Simulation summary

[r²SCAN] LiAcTh2N4 in Cmcm: 5f orbital population per Th atom (occupied states) = 0.7, occupied Th 5f band center relative to the valence band maximum = -1.38 eV, 2p orbital population per N atom (occupied states) = 4.0, occupied N 2p band center relative to the valence band maximum = -1.67 eV
[r²SCAN+U] Mn4SnH2Si4B2O18 in P-1: 2p orbital population per O atom (occupied states) = 5.1, occupied O 2p band center relative to the valence band maximum = -4.00 eV
[r²SCAN] Pd8PtGe2 in C2/m: 4d orbital population per Pd atom (occupied states) = 9.3, EF-referenced center of mass of the occupied Pd 4d partial DOS = -2.87 eV, 5d orbital population per Pt atom (occupied states) = 9.0, EF-referenced center of mass of the occupied Pt 5d partial DOS = -2.61 eV, 4s orbital population per Ge atom (occupied states) = 1.4, EF-referenced center of mass of the occupied Ge 4s partial DOS = -9.51 eV
[r²SCAN] CoPt12In3 in P4/mmm: 3d orbital population per Co atom (occupied states) = 7.5, EF-referenced center of mass of the occupied Co 3d partial DOS = -2.85 eV, 5d orbital population per Pt atom (occupied states) = 9.0, EF-referenced center of mass of the occupied Pt 5d partial DOS = -3.24 eV, 5s orbital population per In atom (occupied states) = 1.2, EF-referenced center of mass of the occupied In 5s partial DOS = -6.45 eV